## ScHf2ZrC2N2 (#166)
DFT-r2SCAN results
ρ_calc: 9.31 g/cm3
formation energy ΔEcp relative to the most competing phases: 8 meV per atom
cohesive energy per atom: 7.51 eV/atom
DOS at EF: 0.12 per eV per atom

## Ba4Mn4CrO4(SO4)7 (#143)
r2SCAN+U results
ρ_calc: 3.67 g/cm3
formation energy ΔEcp relative to the most competing phases: 33 meV per atom

## Ce8BiTh3O24 (#156)
DFT-r2SCAN results
mean atomic volume: 14 A^3/atom

## Nb12WC13 (#148)
DFT-r2SCAN results
bulk modulus K: 316 GPa

## V2Mo2O11 (#166), scheme: MBD-FI, parts: layers
HSE06+MBD-FI (on r2SCAN+rVV10's structures) results
HSE06+MBD-FI exfoliation energy: 36.3 meV Å⁻²

## HoPt (#63)
DFT-r2SCAN results
shear modulus of elasticity: 36 GPa
modulus of elasticity: 97 GPa

## Tm3B5O12 (#53)
DFT-r2SCAN results
mean atomic volume: 9 A^3/atom

## Ti2OsIr2Ge2(110) surface (#216)
DFT-r2SCAN results
remark: may be polar
surface energy: 2.1 J/m^2